First-principles data

otherwise adsorbate-free Si(001)-2×1 at +3.0% in-plane strain, reaction BH2* → BH* + H* (decomposition of an adsorbed fragment; the group's H moves to a surface Si atom that is three or more bonds from its site, and its B atom bonds to a surface Si atom that is two bonds from its site) at the two atoms of one dimer (Si-BH2 and Si-H), 2.51 nm² cell by transition-state theory on rev-vdW-DF2//r²SCAN+rVV10 (remark: r2SCAN+rVV10 missed its lab check on barriers; a bare dimer is flat rather than buckled in some state; a spin crossing wasn't calculated; on this stretched face a flat dimer may be lower; the surface rearranged as it relaxed) -> log10 of k in 1/s for the activated step at a temperature of 400 °C -1.5, log10 of k in 1/s for the activated step at a temperature of 600 °C 1.9, log10 of k in 1/s for the activated step at a temperature of 800 °C 4.1, log10 of k in 1/s for the activated step at a temperature of 1000 °C 5.5
amorphous SiO$_{2}$ surface with an OH density of 4.1 nm⁻², reaction O-H* + O-SiCl3* → (O)2SiCl2* + HCl (later ligand exchange; following O-H* + SiCl4 → O-SiCl3* + HCl; the grafted Si is bonded to one O of the surface), 1.45 nm² cell by transition-state theory on rev-vdW-DF2//r²SCAN+rVV10 (remark: r2SCAN+rVV10 missed its lab check on barriers; one patch of a glass that a learned potential made) -> log10 of k in 1/s for the activated step at a temperature of 100 °C -1.8, log10 of k in 1/s for the activated step at a temperature of 200 °C 0.9, log10 of k in 1/s for the activated step at a temperature of 300 °C 2.7, log10 of k in 1/s for the activated step at a temperature of 400 °C 3.9
Si(001)-2x1:H, reaction GaCl3(g) + H* → GaCl2* + HCl(g) (exchange with a surface group; the two bonds swap partners) at a surface Ge atom next to Ge, 2.36 nm² cell by transition-state theory on HSE06-D3(BJ)//r²SCAN+rVV10 (remark: not checked against measurements) -> log10(k/s⁻¹) from the adsorbed state at 800 °C 8.3, log10(k/s⁻¹) from the adsorbed state at 1000 °C 9.0